Computed values

crystal  space group  functional  AFQMC equilibrium volume [Å³ per atom]
GeSi2O6  C2/c, No. 15  AFQMC on the volume (with the RPA's size correction and r²SCAN's curve)  13.71